Simulation summary

transition-state theory on HSE06-D3(BJ)//r²SCAN+rVV10 predicts that the reaction [C2H3O2]* + CoCp(CO)2 → [C2H3O2]Co(C5H5)(CO)* + CO (CoCp(CO)2 = dicarbonyl(cyclopentadienyl)cobalt) at a full inhibitor layer of acetic acid (bound by AcOH + OH* → C2H3O2* + H2O; 3.4 per nm²), less one molecule per cell, on amorphous SiO2 with 4.1 OH per nm² (1.45 nm² cell, gas at 10 Pa) (remark: not checked against measurements; an unconfirmed saddle; its electronic state is in doubt; one patch of a glass that a learned potential made; the slab has a lower form; with estimated vibrations) has an Arrhenius Ea of the reaction from the adsorbed state at 250 °C of 1.61 eV, a decadic logarithm of the rate coefficient in s⁻¹ for reaction out of the adsorbed state at 250 °C of -2.7, a log10(k_rev/s⁻¹) at 250 °C of 11.1 and a log10 of the reaction probability per surface collision at 250 °C of -14.5. transition-state theory on HSE06-D3(BJ)//r²SCAN+rVV10 gives H2O adsorbed on a full inhibitor layer of butyl(dimethylamino)dimethylsilane (bound by SiMe2(nBu)(NMe2) + H* → SiC6H15* + C2H7N; 2.5 per nm²) on a-HfO2 slab with 6.7 surface OH per nm² (A = 1.19 nm² per cell) (remark: r2SCAN+rVV10 missed its lab check on layers' densities and losses; one patch of a glass that a learned potential made) an Arrhenius Ea for molecular desorption at 250 °C of 0.82 eV, a lg(k_des/s⁻¹), molecular desorption, T = 150 °C of 7.0, a lg(k_des/s⁻¹), molecular desorption, T = 250 °C of 8.9, a lg(k_des/s⁻¹), molecular desorption, T = 350 °C of 10.1 and a lg(k_des/s⁻¹), molecular desorption, T = 450 °C of 11.0. transition-state theory on rev-vdW-DF2//r²SCAN+rVV10 predicts that the reaction C6H18NSi2* → CH2* + C5H16NSi2* at a full inhibitor layer of hexamethyldisilazane (bound by SiMe3(NHSiMe3) → Si2C6H18N* + ½ H2; 1.9 per nm²) on Ru(0001) (clean surface) (A = 1.57 nm² per cell) (remark: r2SCAN+rVV10 missed its lab check on layers' densities and losses; faster ways of decomposing weren't searched; the product can fall back, so it assumes a further step that takes 1 s; the products may lie far above their lowest places; with estimated vibrations) has a log10(net TOF / s⁻¹) at 150 °C, without competing reactions of 4.8, a log10(net TOF / s⁻¹) at 250 °C, without competing reactions of 3.8, a log10(net TOF / s⁻¹) at 350 °C, without competing reactions of 3.1 and a log10(net TOF / s⁻¹) at 450 °C, without competing reactions of 2.6. transition-state theory on r²SCAN+rVV10 gives HfCl4 adsorbed on a full inhibitor layer of 1-hexene (bound by BuCHCH2 → C6H11* + ½ H2; 2.7 per nm²) on Cu(111) (clean surface) (A = 1.48 nm² per cell) (remark: not checked against measurements; with estimated vibrations) an Arrhenius Ea for molecular desorption at 250 °C of 0.51 eV, a log10 of the attempt frequency for molecular desorption in s⁻¹ at 250 °C of 16.5, a lg(k_des/s⁻¹), molecular desorption, T = 150 °C of 10.3, a lg(k_des/s⁻¹), molecular desorption, T = 250 °C of 11.5 and a lg(k_des/s⁻¹), molecular desorption, T = 350 °C of 12.3. r²SCAN+rVV10 gives the reaction [C6H5N]H* + Hf(NMe2)4 → [C6H5N]Hf(NMe2)3* + HNMe2 (Hf(NMe2)4 = tetrakis(dimethylamido)hafnium) at a full inhibitor layer of aniline (bound by aniline → C6H6N* + ½ H2; 2.7 per nm²), less one molecule per cell, on W(110) (clean surface) (A = 1.48 nm² per cell) a net Bader charge of the reacting H atom at the TS of 0.49 e and a net Bader charge of the reacting Hf atom at the TS of 2.38 e. transition-state theory on r²SCAN+rVV10 predicts that bis(acetylacetonato)dicarbonylruthenium adsorbed on a full inhibitor layer of butanethiol (bound by BuSH → C4H9S* + ½ H2; 5.6 per nm²) on bare TiN(100) surface (1.78 nm² periodic slab, gas held at 10 Pa) (remark: not checked against measurements; the reference layer relaxed to a lower form; with estimated vibrations) has a log10 θ_mol,eq (fractional, non-reactive) at 250 °C of -11.2.